DFT results

Within DFT (r2SCAN), C49 ZrSi2 (uniaxial strain ε = +3% along [100]) is found to have a longest center-to-vertex distance in the Si coordination polyhedron of 3.006 Å and an average strain perpendicular to the loading direction of -0.778 %.

Gd2ScInO (space group P4/mmm) was studied in SevenNet-l3i5 (machine-learned potential) (remark: not the ground state), where its elastic tensor component C44 equals 44.40 GPa, its Hill-averaged Poisson ratio equals 0.320, its longitudinal acoustic velocity (polycrystalline average) equals 4.139 km/s, its v_t (polycrystal) equals 2.130 km/s and its Debye temperature from elastic constants equals 255.7 K.